{"compound": "C3H6CrN2O6", "space_group": "P21/m", "system": "at 2 GPa", "method": "rVV10", "softest optical mode frequency at q = 0 (negative if unstable) [cm^-1]": 24.75}
{"compound": "Ti2Al3Ru3", "space_group": "R-3m", "method": "PBEsol", "softest optical mode frequency at q = 0 (negative if unstable) [cm^-1]": 108.6}
{"compound": "La2CuSn6", "space_group": "Amm2, No. 38", "method": "PET-OMAD-S (machine-learned potential)", "softest optical mode frequency at q = 0 (negative if unstable) [cm^-1]": 36.46}
{"compound": "Li3BiO4", "space_group": "I-42m", "method": "PBEsol", "softest optical mode frequency at q = 0 (negative if unstable) [cm^-1]": 184.2, "mean clamped-ion dielectric constant": 4.119, "static refractive index n(0) averaged over directions": 2.030}
{"compound": "HfTiW2C3", "space_group": "Cm, No. 8", "method": "PET-OMat-S (machine-learned potential)", "softest optical mode frequency at q = 0 (negative if unstable) [cm^-1]": 134.5}
{"compound": "ZrPt6Ag", "space_group": "P4/mmm, No. 123", "method": "EAM (force field)", "softest optical mode frequency at q = 0 (negative if unstable) [cm^-1]": 57.08}
{"compound": "Y2NOCl", "space_group": "P3m1, No. 156", "method": "SevenNet-l3i5 (machine-learned potential)", "softest optical mode frequency at q = 0 (negative if unstable) [cm^-1]": 93.77}
{"compound": "Ta4V6GaSi", "space_group": "P-3m1", "method": "PET-OMat-S (machine-learned potential)", "softest optical mode frequency at q = 0 (negative if unstable) [cm^-1]": 86.84}